DFT results

Compound & Space group & Theory & Remark & Formation energy from the elements [eV/atom] \\
\hline
ordered Hf$_{0.8}$Zr$_{0.2}$Se$_{2}$ & No. 12 & r²SCAN+D3(BJ) & - & -1.57 \\
NbMo$_{3}$S$_{8}$ & No. 8 & mBEEF & doubtful: it includes the strain energy of another functional's geometry & -0.88 \\
TiTaIn$_{2}$ & No. 123 & r²SCAN-L & doubtful: it includes the strain energy of another functional's geometry & 0.00 \\
ZrPtGa & P-62m & optB88-vdW & doubtful: it includes the strain energy of another functional's geometry & -0.97 \\